{"compound": "NiPt3", "space_group": "R-3m, rhombohedral", "method": "r2SCAN", "theoretical VBM–CBM gap [eV]": 0.00}
{"compound": "MgCdS2", "space_group": "R3m, rhombohedral", "system": "uniaxial strain ∥ [0001]: -0.5%", "method": "PBEsol", "theoretical VBM–CBM gap [eV]": 1.84}
{"compound": "Al4PNSb2", "space_group": "P-4m2, tetragonal", "method": "LDA", "theoretical VBM–CBM gap [eV]": 0.00}
{"compound": "Ga3AlN2P2", "space_group": "Cm", "method": "B1WC", "theoretical VBM–CBM gap [eV]": 0.99}
{"compound": "indium niobate", "space_group": "P2_12_12, orthorhombic", "method": "evGW0@r2SCAN", "theoretical VBM–CBM gap [eV]": 3.86}
{"compound": "LaAuSe2", "space_group": "C2/m", "method": "v2-sregTM", "theoretical VBM–CBM gap [eV]": 1.21}
{"compound": "Lu4S2TeSeH4", "space_group": "C2/m, monoclinic", "method": "HSE06", "theoretical VBM–CBM gap [eV]": 2.68}
{"compound": "CsVS2", "space_group": "C2/c, monoclinic", "method": "r2SCAN", "remark": "doubtful: the gap is so narrow that the bands may be crossed or inverted", "theoretical VBM–CBM gap [eV]": 0.12}